Calculations on In2GaAs2Sb (Pmm2) with r²SCAN yield a cell parameter a of 4.310 Å, a unit cell dimension b of 4.325 Å and a c-axis length of 18.42 Å.

Calculations on the (010) surface of In5P2As2Sb (Cm) (8.6 Å film) with r²SCAN yield a surface energy γ of 0.6 J/m^2.